DFT results

When GaRuLa2Sb (space group P4/mmm, tetragonal) is calculated with DFT (PBEsol), the DOS near E_F (about ±0.2 eV) is 0.484 states/eV per atom, the Hill shear modulus is 31.21 GPa, the Hill-averaged Young's modulus is 81.28 GPa, the C11 is 111.4 GPa, the C12 is 49.43 GPa and the C13 is 28.01 GPa.